r2SCAN meta-GGA gives GeIrTh (space group P6$_{3}$/mmc, no. 194) an average vacancy-set energy of 1.91 eV.

r2SCAN+rVV10 gives Ge$_{2}$ScZr (space group Amm2, no. 38) an average vacancy-set energy of 2.00 eV.

r2SCAN meta-GGA predicts that La2RuSi3 (space group P6/mmm) has an average vacancy-set energy of 2.07 eV.

r2SCAN meta-GGA predicts that CuLuMg (space group P$\bar{6}$2m, no. 189) has an average vacancy-set energy of 1.23 eV.

r2SCAN meta-GGA gives Fe$_{4}$ScTi (space group F$\bar{4}$3m, no. 216) an average vacancy-set energy of 3.04 eV.

r2SCAN meta-GGA gives AlFe$_{14}$Si (space group P4/mmm, no. 123) an average vacancy-set energy of 1.42 eV.

r2SCAN meta-GGA predicts that Co$_{3}$IrSi$_{8}$ (space group Pm$\bar{3}$m, no. 221) has an average vacancy-set energy of 1.59 eV.

r2SCAN meta-GGA gives NiSi$_{3}$Y$_{2}$ (space group C222$_{1}$, no. 20) an average vacancy-set energy of 2.22 eV.